First-principles data

TiVO4 (Cmmm), (100) surface, 12.9 Å film by PBEsol => surface energy 0.42 J/m2
NbCoNiSi2(100) surface (I-4m2), slab thickness = 3.6 Å by SevenNet-0 (machine-learned potential) => surface energy 1.93 J/m2
Ta2NbC3(10-11) surface (P-62m), slab thickness = 10.0 Å by PW91 (remark: doubtful: it includes the strain energy of another functional's geometry) => surface energy 2.06 J/m2
MoRu3(0001) surface (P63/mmc), slab thickness = 12.9 Å by MACE-MPA-0 (machine-learned potential) => surface energy 2.49 J/m2
half-Heusler LiZnP(110) surface, slab thickness = 14.2 Å by PBE+D3(BJ) (remark: doubtful: it includes the strain energy of another functional's geometry) => surface energy 0.94 J/m2
LaPd2Ge2(100) surface (I4/mmm), slab thickness = 8.7 Å by PBE (remark: doubtful: it includes the strain energy of another functional's geometry) => surface energy 1.14 J/m2
NiCu(11-20) surface (P-6m2), slab thickness = 7.4 Å by PBEsol => surface energy 2.36 J/m2
PtNiGe(100) surface (Pmmn), slab thickness = 5.6 Å by MACE-MPA-0 (machine-learned potential) => surface energy 1.11 J/m2
hcp Cu(0001) surface, slab thickness = 8.2 Å by PET-OMat-S (machine-learned potential) => surface energy 1.41 J/m2 [measured: Cu (fcc, Fm-3m): mean surface energy 1.7 J/m²]
wurtzite ZnS(10-10) surface (P63mc), slab thickness = 13.3 Å by PBEsol+D3(BJ) (remark: doubtful: it includes the strain energy of another functional's geometry) => surface energy 0.71 J/m2
t-Te(0001) surface, slab thickness = 8.0 Å by WC => surface energy 0.75 J/m2
NiCoPd(11-20) surface (P3m1), slab thickness = 5.3 Å by MACE-MPA-0 (machine-learned potential) => surface energy 1.79 J/m2
GaAl4Sb5(11-20) surface (R3m), slab thickness = 4.3 Å by PBEsol => surface energy 0.52 J/m2
TaWMo(11-20) surface (P3m1), slab thickness = 9.1 Å by PET-OMat-S (machine-learned potential) => surface energy 2.84 J/m2
theta-Al2O3(100) surface, slab thickness = 17.4 Å by LDA (remark: doubtful: it includes the strain energy of another functional's geometry) => surface energy 1.18 J/m2 [measured: Al2O3 (phase not stated): mean surface energy 0.905 J/m² (face)]
rocksalt CaO(001) surface (Fm-3m), slab thickness = 4.8 Å by rigid-ion Morse (force field) => surface energy 0.81 J/m2 [measured: CaO (Fm-3m): mean surface energy 1.31 J/m² (298 K, surface enthalpy)]